With hybrid DFT (HSE06), we obtain for In3Ga9Al12Ge2As22 in Cm (far pair) (remark: doubtful: the run may have ended in a false, metastable or unconverged electronic or spin state) a computed largest spacing between adjacent energy levels near the Fermi level of 1.189 eV and a computed gap between the highest occupied and lowest unoccupied levels of 0.000 eV.

Calculations on the (11-20) Co2Pd2Ni surface in R3m (7.8 Å film) with PET-OMat-S (machine-learned potential) yield a surface energy σ of 1.71 J/m².

Calculations on RhCo3 in Pm-3m with BLYP yield a magnetic moment of 1.34 μB/atom.

With HSE12, we obtain for the (100) surface of YCuO3 in Pnma (12.4 Å film) (remark: doubtful: it includes the strain energy of another functional's geometry) a surface energy σ of 1.05 J/m².